* (001)-oriented Hf2Sn surface in No. 139, 9.6 Å film: rev-vdW-DF2 work function Φ 4.05 eV
* ZrMoGe in Pnma, (001) surface, 4.1 Å film: r²SCAN+SOC work function Φ 4.28 eV
* NbCu2 in P6/mmm, (11-20) surface, 6.4 Å film: optB86b-vdW work function Φ 4.94 eV
* (110)-oriented Au2AgZn surface in No. 123, 6.3 Å film: DFT-PBEsol work function Φ 4.73 eV
* AlBiS2 in P2/c, (001) surface, 11.8 Å film: WC (remark: doubtful) work function Φ 4.33 eV
* Ca5Ag4Zn, (101) film, about 7 Å thick ({510} on the underlying cubic axes): HISS+SOC work function Φ 3.18 eV
* WMo9 in P4/mmm, (101) surface, 9.2 Å film: DFT-PBEsol work function Φ 3.91 eV
* (110)-oriented Cr4SnS8 surface in No. 216, 10.6 Å film: DFT-PBEsol work function Φ 5.02 eV